Calculated properties

Ag₃SbF₈ in #21 was studied in r2SCAN+rVV10 (remark: has imaginary modes), where its phonon ω_min (imaginary modes negative) equals -49 cm⁻¹, its phonon cut-off frequency ν_max equals 683 cm⁻¹ and its maximum ωLO(Γ) equals 683 cm⁻¹.
Within DFT (r2SCAN), LaNb₂O₆Cl in #62 (remark: has imaginary modes) is found to have a phonon ω_min (imaginary modes negative) of -42 cm⁻¹, a phonon cut-off frequency ν_max of 933 cm⁻¹ and a maximum ωLO(Γ) of 933 cm⁻¹.
neptunium(IV) chloride (NpCl₄) in #141 was studied in r2SCAN+rVV10 (remark: has imaginary modes), where its phonon ω_min (imaginary modes negative) equals -199 cm⁻¹ and its phonon cut-off frequency ν_max equals 319 cm⁻¹.
Within r2SCAN+U, InVF₆ in #225 (remark: has imaginary modes) is found to have a phonon ω_min (imaginary modes negative) of -59 cm⁻¹ and a phonon cut-off frequency ν_max of 682 cm⁻¹.
Within DFT (r2SCAN), La₃Mg₂Sb₃O₁₄ in #166 (remark: has imaginary modes) is found to have a phonon ω_min (imaginary modes negative) of -148 cm⁻¹ and a phonon cut-off frequency ν_max of 771 cm⁻¹.
Within DFT (r2SCAN), rubidium disilicate (Rb₂Si₂O₅) in #15 (remark: has imaginary modes) is found to have a phonon ω_min (imaginary modes negative) of -36 cm⁻¹, a phonon cut-off frequency ν_max of 1178 cm⁻¹ and a maximum ωLO(Γ) of 1178 cm⁻¹.
Within DFT (r2SCAN), tribarium tungstate (Ba₃WO₆) in #12 (remark: has imaginary modes) is found to have a phonon ω_min (imaginary modes negative) of -41 cm⁻¹ and a phonon cut-off frequency ν_max of 792 cm⁻¹.
K₃CrF₆ in #225 was studied in r2SCAN+U (remark: has imaginary modes), where its phonon ω_min (imaginary modes negative) equals -93 cm⁻¹, its phonon cut-off frequency ν_max equals 612 cm⁻¹ and its maximum ωLO(Γ) equals 611 cm⁻¹.
BaCu₆As₂ in #123 was studied in DFT (r2SCAN) (remark: has imaginary modes), where its phonon ω_min (imaginary modes negative) equals -29 cm⁻¹ and its phonon cut-off frequency ν_max equals 271 cm⁻¹.
Sr2ZrTiO6 in Fm-3m was studied in DFT (r2SCAN) (remark: has imaginary modes), where its phonon ω_min (imaginary modes negative) equals -138 cm⁻¹ and its phonon cut-off frequency ν_max equals 852 cm⁻¹.
Within r2SCAN+rVV10, CuRhF₅ in #15 (remark: has imaginary modes) is found to have a phonon ω_min (imaginary modes negative) of -63 cm⁻¹, a phonon cut-off frequency ν_max of 603 cm⁻¹ and a maximum ωLO(Γ) of 603 cm⁻¹.
Within DFT (r2SCAN), K₃CaHP₂O₈ in #12 (remark: has imaginary modes) is found to have a phonon ω_min (imaginary modes negative) of -576 cm⁻¹, a phonon cut-off frequency ν_max of 1535 cm⁻¹ and a maximum ωLO(Γ) of 1535 cm⁻¹.
Within DFT (r2SCAN), Sr₃W₂N₆ in #139 (remark: has imaginary modes) is found to have a phonon ω_min (imaginary modes negative) of -362 cm⁻¹ and a phonon cut-off frequency ν_max of 935 cm⁻¹.
Within DFT (r2SCAN), GdBiO₃ in #8 (remark: has imaginary modes) is found to have a phonon ω_min (imaginary modes negative) of -15 cm⁻¹, a phonon cut-off frequency ν_max of 619 cm⁻¹ and a maximum ωLO(Γ) of 619 cm⁻¹.
Within DFT (r2SCAN), CuZnF₅ in #15 (remark: has imaginary modes) is found to have a phonon ω_min (imaginary modes negative) of -28 cm⁻¹, a phonon cut-off frequency ν_max of 614 cm⁻¹ and a maximum ωLO(Γ) of 614 cm⁻¹.
tripotassium hexafluorocobaltate (K₃CoF₆) in #12 was studied in r2SCAN+U (remark: has imaginary modes), where its phonon ω_min (imaginary modes negative) equals -54 cm⁻¹, its phonon cut-off frequency ν_max equals 550 cm⁻¹ and its maximum ωLO(Γ) equals 550 cm⁻¹.